Simulation summary

formula  symmetry  system  functional  remark  E_vac − E_F [eV]
ThFe2Ge2  I4/mmm  (101) surface, 11.3 Å film  HSE03  -  4.59
bismuth(III) telluride  -  Br dopant on a Te site (site 2 of 3) in a sheet, 1-in-18 replacement  LDA  doubtful  4.28
Ni2AgIn2  -  (0001) film, about 10 Å thick (on the ordered crystal's own axes)  HSEsol+SOC  -  4.25
HfPtCuIn(110) surface  #216  slab thickness = 4.6 Å  LDA  -  4.38